Calculated properties

## Hf₃Si₃N₈ (P6̄, No. 174)
DFT-PBE results
harmonic mean of the directional hole effective masses: 3.397 m₀

## Li₂BaS₂ (P3̄m1, No. 164)
r²SCAN+D3(BJ) results
harmonic mean of the directional hole effective masses: 0.692 m₀

## ordered Ba₀.₅Ca₀.₅HfO₃ (P4/mmm, No. 123)
DFT (r2SCAN) results
remark: doubtful
harmonic mean of the directional hole effective masses: 1.277 m₀

## FeLiF₄ (I4₁/amd, No. 141)
DFT-PBE results
remark: not the ground state; doubtful
harmonic mean of the directional hole effective masses: 2.979 m₀

## SnBa₅O₆, two-dimensional crystal, with the lattice vectors of Pb₅SnO₆
DFT-PBE results
remark: doubtful: the gap is so narrow that the bands may be inverted
harmonic mean of the directional hole effective masses: 2.653 m₀

## ordered Hf₀.₂₅Ti₀.₅Zr₀.₂₅O₂ (Pmm2, No. 25)
DFT-PBEsol results
harmonic mean of the directional hole effective masses: 1.786 m₀

## SiO₂ (Ama2, No. 40), -1% equibiaxial strain in (100)
DFT (LDA) results
remark: doubtful
harmonic mean of the directional hole effective masses: 4.114 m₀

## T1-phase NaNbO3 (Cmcm)
DFT-PBEsol results
remark: doubtful
harmonic mean of the directional hole effective masses: 1.757 m₀

## ordered Sn₀.₅Si₀.₅O₂ (C2/m, No. 12)
DFT-PBE results
harmonic mean of the directional hole effective masses: 1.550 m₀

## ordered Sc₀.₁₂₅Ga₀.₅Al₀.₃₇₅N (Pm, No. 6)
DFT (r2SCAN) results
harmonic mean of the directional hole effective masses: 0.758 m₀

## BiSnSbS₄ (R3m, No. 160)
rVV10 results
remark: doubtful
harmonic mean of the directional hole effective masses: 0.331 m₀

## anatase TiO2 (I41/amd)
DFT-PBE results
harmonic mean of the directional hole effective masses: 1.486 m₀
expt.: hole mass 0.8 m_e (anatase)